DFT results

Be,O-codoped wurtzite AlN with 8.33% of the cation sites occupied by Be and 8.33% of the anion sites by O, stress-free, Al44Be4N44O4 SQS supercell, one configuration, monodomain by DFT-LDA (remark: the same calculation in r2SCAN+rVV10 missed its lab check) => piezoelectric constant d33 6.2 pm/V, piezoelectric constant d31 -2.0 pm/V, piezoelectric constant d15 -2.3 pm/V, piezoelectric constant d33,f of a clamped film (along c) 5.07 pm/V
Nd-doped wurtzite GaN with Nd on 4.17% of cation sites, stress-free, Ga46Nd2N48 SQS supercell, one configuration, monodomain by DFT (PBEsol) (remark: the same calculation in r2SCAN+rVV10 missed its lab check) => piezoelectric constant d33 3.4 pm/V, piezoelectric constant d31 -1.7 pm/V, piezoelectric constant d15 -3.9 pm/V, piezoelectric constant d33,f of a clamped film (along c) 2.37 pm/V
Be,O-codoped wurtzite AlN with 4.17% of the cation sites occupied by Be and 4.17% of the anion sites by O, stress-free, Al46Be2N46O2 SQS supercell, one configuration, monodomain by DFT-LDA (remark: the same calculation in r2SCAN+rVV10 missed its lab check) => piezoelectric constant d33 6.1 pm/V, piezoelectric constant d31 -2.4 pm/V, piezoelectric constant d15 -2.8 pm/V, piezoelectric constant d33,f of a clamped film (along c) 4.61 pm/V
B-doped wurtzite Ga0.75Sc0.25N with B on 2.08% of cation sites, stress-free, Ga35Sc12BN48 SQS supercell, one configuration, monodomain by HSE06 hybrid DFT (remark: the same calculation in r2SCAN+rVV10 missed its lab check) => piezoelectric constant d33 8.3 pm/V, piezoelectric constant d31 -3.3 pm/V, piezoelectric constant d15 -2.7 pm/V, piezoelectric constant d33,f of a clamped film (along c) 5.40 pm/V
polar orthorhombic (Pca21) ZrO2 with Y on 6.25% of the cation sites and F on 3.12% of the anion sites, zero stress, single Zr30Y2O62F2 SQS, single domain, axis 1 ∥ long axis, axis 3 ∥ P (fluorite reference) by HSE06 hybrid DFT (remark: not checked against measurements) => piezoelectric constant d33 -1.5 pm/V, piezoelectric constant d31 -4.2 pm/V, piezoelectric constant d32 -2.4 pm/V, piezoelectric constant d15 -4.2 pm/V, piezoelectric constant d24 7.1 pm/V, piezoelectric constant d33,f of a clamped film (along c) -3.40 pm/V
Gd/Nb co-substituted Pca2₁ HfO2 (Gd on 6.25% of cation sites, Nb on 6.25% of cation sites), zero stress, single Hf28Gd2Nb2O64 SQS, single domain, axis 1 ∥ long axis, axis 3 ∥ P (fluorite reference) by r2SCAN+rVV10 (remark: not checked against measurements) => piezoelectric constant d33 -2.4 pm/V, piezoelectric constant d31 -3.1 pm/V, piezoelectric constant d32 -1.9 pm/V, piezoelectric constant d15 -2.6 pm/V, piezoelectric constant d24 7.6 pm/V, piezoelectric constant d33,f of a clamped film (along c) -3.93 pm/V
Cd-doped wurtzite ZnO with Cd on 41.7% of cation sites, stress-free, Zn28Cd20O48 SQS supercell, one configuration, monodomain by r2SCAN meta-GGA (remark: the same calculation in r2SCAN+rVV10 missed its lab check; the gap is narrow, which makes responses unsure) => piezoelectric constant d33 21.3 pm/V, piezoelectric constant d31 -10.1 pm/V, piezoelectric constant d15 -19.5 pm/V, piezoelectric constant d33,f of a clamped film (along c) 8.56 pm/V
polar orthorhombic (Pca21) HfO2 with Al on 3.12% of the cation sites and Ta on 3.12% of the cation sites, stress-free, one quasi-random Hf30AlTaO64 cell, single domain, axis 1 the long one and 3 along the polarization as counted from fluorite by DFT (PBEsol) (remark: not checked against measurements) => piezoelectric constant d33 -2.0 pm/V, piezoelectric constant d31 -3.9 pm/V, piezoelectric constant d32 -1.8 pm/V, piezoelectric constant d15 -3.6 pm/V, piezoelectric constant d24 7.9 pm/V, piezoelectric constant d33,f of a clamped film (along c) -3.66 pm/V
Mg-Mo co-doped wurtzite GaN with 12.5% Mg and 4.17% Mo on the cation sites, stress-free, Ga40Mg6Mo2N48 SQS supercell, one configuration, monodomain by DFT-LDA (remark: the same calculation in r2SCAN+rVV10 missed its lab check) => piezoelectric constant d33 4.5 pm/V, piezoelectric constant d31 -2.0 pm/V, piezoelectric constant d15 -3.4 pm/V, piezoelectric constant d33,f of a clamped film (along c) 3.22 pm/V
polar orthorhombic (Pca21) HfO2 with V on 6.25% of the cation sites and N on 3.12% of the anion sites, zero stress, single Hf30V2O62N2 SQS, single domain, axis 1 ∥ long axis, axis 3 ∥ P (fluorite reference) by HSE06 hybrid DFT (remark: not checked against measurements) => piezoelectric constant d33 -1.5 pm/V, piezoelectric constant d31 -8.6 pm/V, piezoelectric constant d32 -1.2 pm/V, piezoelectric constant d15 -7.8 pm/V, piezoelectric constant d24 5.7 pm/V, piezoelectric constant d33,f of a clamped film (along c) -3.64 pm/V
Ca-doped wurtzite ZnO with Ca on 33.3% of cation sites, stress-free, Zn32Ca16O48 SQS supercell, one configuration, monodomain by DFT-LDA (remark: the same calculation in r2SCAN+rVV10 missed its lab check) => piezoelectric constant d33 49.2 pm/V, piezoelectric constant d31 -20.4 pm/V, piezoelectric constant d15 -12.5 pm/V, piezoelectric constant d33,f of a clamped film (along c) 15.00 pm/V
Zn-Sn co-doped wurtzite AlN with 25% Zn and 25% Sn on the cation sites, stress-free, Al24Zn12Sn12N48 SQS supercell, one configuration, monodomain by HSE06 hybrid DFT (remark: the same calculation in r2SCAN+rVV10 missed its lab check) => piezoelectric constant d33 5.8 pm/V, piezoelectric constant d31 -2.6 pm/V, piezoelectric constant d15 -4.4 pm/V, piezoelectric constant d33,f of a clamped film (along c) 4.18 pm/V
Lu-doped wurtzite GaN with Lu on 16.7% of cation sites, stress-free, Ga40Lu8N48 SQS supercell, one configuration, monodomain by DFT-LDA (remark: the same calculation in r2SCAN+rVV10 missed its lab check) => piezoelectric constant d33 6.7 pm/V, piezoelectric constant d31 -3.0 pm/V, piezoelectric constant d15 -3.9 pm/V, piezoelectric constant d33,f of a clamped film (along c) 4.28 pm/V
polar orthorhombic (Pca21) ZrO2 with Gd on 6.25% of the cation sites and Ta on 6.25% of the cation sites, stress-free, one quasi-random Zr28Gd2Ta2O64 cell, single domain, axis 1 the long one and 3 along the polarization as counted from fluorite by r2SCAN+rVV10 (remark: not checked against measurements) => piezoelectric constant d33 -3.0 pm/V, piezoelectric constant d31 -2.9 pm/V, piezoelectric constant d32 -3.0 pm/V, piezoelectric constant d15 -2.9 pm/V, piezoelectric constant d24 9.1 pm/V, piezoelectric constant d33,f of a clamped film (along c) -4.91 pm/V
polar orthorhombic (Pca21) HfO2 with Eu on 6.25% of the cation sites and compensating vacancies on 1.56% of the O sites, zero stress, single Hf30Eu2O63 SQS, single domain, axis 1 ∥ long axis, axis 3 ∥ P (fluorite reference) by HSE06 hybrid DFT (remark: not checked against measurements) => piezoelectric constant d33 -1.8 pm/V, piezoelectric constant d31 -3.8 pm/V, piezoelectric constant d32 -1.7 pm/V, piezoelectric constant d15 -3.9 pm/V, piezoelectric constant d24 5.5 pm/V, piezoelectric constant d33,f of a clamped film (along c) -3.33 pm/V
Pca2₁ Hf0.5Zr0.5O2 with 6.25% Sn on the cation sites, zero stress, single Hf15Zr15Sn2O64 SQS, single domain, axis 1 ∥ long axis, axis 3 ∥ P (fluorite reference) by HSE06 hybrid DFT (remark: not checked against measurements) => piezoelectric constant d33 -2.8 pm/V, piezoelectric constant d31 -8.5 pm/V, piezoelectric constant d32 -1.6 pm/V, piezoelectric constant d15 -6.2 pm/V, piezoelectric constant d24 5.0 pm/V, piezoelectric constant d33,f of a clamped film (along c) -4.75 pm/V
polar orthorhombic (Pca21) Hf0.5Zr0.5O2 with La on 6.25% of the cation sites, Ga on 6.25% of the cation sites and compensating vacancies on 3.12% of the O sites, stress-free, one quasi-random Hf14Zr14La2Ga2O62 cell, single domain, axis 1 the long one and 3 along the polarization as counted from fluorite by r2SCAN+rVV10 (remark: not checked against measurements) => piezoelectric constant d33 -2.6 pm/V, piezoelectric constant d31 -1.3 pm/V, piezoelectric constant d32 -2.9 pm/V, piezoelectric constant d15 -1.9 pm/V, piezoelectric constant d24 5.4 pm/V, piezoelectric constant d33,f of a clamped film (along c) -4.05 pm/V
wurtzite AlN with charge-compensating vacancies on 4.17% of cation sites and 4.17% of N sites, fully relaxed Al46N46 supercell, single-domain by r2SCAN meta-GGA => piezoelectric constant d33 6.2 pm/V, piezoelectric constant d31 -2.4 pm/V, piezoelectric constant d15 -2.2 pm/V, piezoelectric constant d33,f of a clamped film (along c) 4.75 pm/V
Li-Zr co-doped wurtzite GaN with 4.17% Li and 8.33% Zr on the cation sites, stress-free, Ga42Zr4Li2N48 SQS supercell, one configuration, monodomain by DFT (PBEsol) (remark: the same calculation in r2SCAN+rVV10 missed its lab check) => piezoelectric constant d33 4.9 pm/V, piezoelectric constant d31 -2.3 pm/V, piezoelectric constant d15 -3.7 pm/V, piezoelectric constant d33,f of a clamped film (along c) 3.40 pm/V
Y-doped wurtzite Ga0.75Sc0.25N with Y on 16.7% of cation sites, stress-free, Ga28Sc12Y8N48 SQS supercell, one configuration, monodomain by DFT (PBEsol) (remark: the same calculation in r2SCAN+rVV10 missed its lab check) => piezoelectric constant d33 27.3 pm/V, piezoelectric constant d31 -10.4 pm/V, piezoelectric constant d15 -4.1 pm/V, piezoelectric constant d33,f of a clamped film (along c) 13.39 pm/V
polar orthorhombic (Pca21) ZrO2 with Y on 12.5% of the cation sites, Ce on 6.25% of the cation sites and compensating vacancies on 3.12% of the O sites, stress-free, one quasi-random Zr26Y4Ce2O62 cell, single domain, axis 1 the long one and 3 along the polarization as counted from fluorite by r2SCAN meta-GGA (remark: not checked against measurements; the polar phase is strongly distorted) => piezoelectric constant d33 -0.5 pm/V, piezoelectric constant d31 0.8 pm/V, piezoelectric constant d32 -2.3 pm/V, piezoelectric constant d15 0.9 pm/V, piezoelectric constant d24 13.1 pm/V, piezoelectric constant d33,f of a clamped film (along c) -1.03 pm/V
wurtzite AlN with Ca on 4.17% of the cation sites and Ta on 2.08% of the cation sites, stress-free, one quasi-random Al45Ca2TaN48 cell, single domain by DFT-LDA (remark: the same calculation in r2SCAN+rVV10 missed its lab check) => piezoelectric constant d33 7.7 pm/V, piezoelectric constant d31 -3.1 pm/V, piezoelectric constant d15 -3.5 pm/V, piezoelectric constant d33,f of a clamped film (along c) 5.41 pm/V
Mg-V co-doped wurtzite AlN with 16.7% Mg and 8.33% V on the cation sites, stress-free, Al36Mg8V4N48 SQS supercell, one configuration, monodomain by r2SCAN meta-GGA (remark: the same calculation in r2SCAN+rVV10 missed its lab check) => piezoelectric constant d33 7.2 pm/V, piezoelectric constant d31 -2.7 pm/V, piezoelectric constant d15 -2.2 pm/V, piezoelectric constant d33,f of a clamped film (along c) 5.21 pm/V
wurtzite AlN with In on 8.33% of the cation sites and Y on 8.33% of the cation sites, stress-free, one quasi-random Al40In4Y4N48 cell, single domain by DFT-LDA (remark: the same calculation in r2SCAN+rVV10 missed its lab check) => piezoelectric constant d33 7.7 pm/V, piezoelectric constant d31 -3.3 pm/V, piezoelectric constant d15 -4.4 pm/V, piezoelectric constant d33,f of a clamped film (along c) 5.28 pm/V